Calculated properties

Within WC, a neutral Ga-on-Sr antisite in SrLaGaO4 (Imm2) (under -1.5% of biaxial strain in the (100) plane, 35-atom cell, from the pure elements) (remark: doubtful: it includes the strain energy of another functional's geometry) is found to have an energy of formation of 5.20 eV.

Within GGA-PBE, neutral interstitial copper (Cu(i)) in wurtzite magnesium telluride (P63mc) (in-plane strain: -0.75% biaxial, plane: (0001), cell size: 36 atoms, μ_Mg at the Mg-rich limit) is found to have an energy of formation of 2.17 eV.

A neutral Se vacancy in Cd2SSe (P4/mmm) (32-atom cell, from the pure elements) was studied in GGA-PBEsol (remark: doubtful), where its energy of formation equals 1.90 eV.

Within WC, the neutral bismuth vacancy (VBi) in a sheet of BiSbSe3 (35-atom supercell, elemental reference states) (remark: doubtful: it includes the strain energy of another functional's geometry) is found to have an energy of formation of 3.20 eV.

A neutral niobium antisite on the tantalum site (NbTa) (site 4 of 5) in N6NbTa5 (Pm) (24-atom supercell, elemental reference states) was studied in r²SCAN, where its energy of formation equals 0.04 eV.

Within r²SCAN+D3(BJ), a neutral C vacancy (site 6 of 7) in W5Mo2C7 (Cm) (42-atom cell, from the pure elements) (remark: doubtful: it includes the strain energy of another functional's geometry) is found to have an energy of formation of 2.53 eV.

The neutral niobium vacancy (VNb) in F6NbZr (Fm-3m) (32-atom supercell, elemental reference states) was studied in r²SCAN, where its energy of formation equals -2.27 eV.

The neutral tantalum vacancy (VTa) in Ba2AlTaO6 (barium aluminum tantalate) (P4/mmm) (40-atom supercell, elemental reference states) was studied in MACE-MPA-0 (machine-learned potential), where its energy of formation equals 13.74 eV.

The neutral aluminum vacancy (VAl) (site 2 of 2) in Al2GaO6Sc (Cm) (30-atom supercell, elemental reference states) was studied in MACE-MPA-0+D3(BJ) (machine-learned potential), where its energy of formation equals 12.60 eV.

A neutral tin antisite on the tellurium site (SnTe) (site 1 of 3) in PtS2SnTe2 (Cm) (24-atom supercell, elemental reference states) was studied in revTPSS (remark: doubtful: it includes the strain energy of another functional's geometry), where its energy of formation equals 0.23 eV.

Within r²SCAN, the neutral titanium vacancy (VTi) in TiN (titanium nitride) (N-rich case, periodic cell with 32 atoms) is found to have an energy of formation of -0.56 eV.

The neutral molybdenum vacancy (VMo) in AlMo6Pt (Pm-3) (32-atom supercell, elemental reference states) was studied in GGA-PBEsol, where its energy of formation equals 3.22 eV.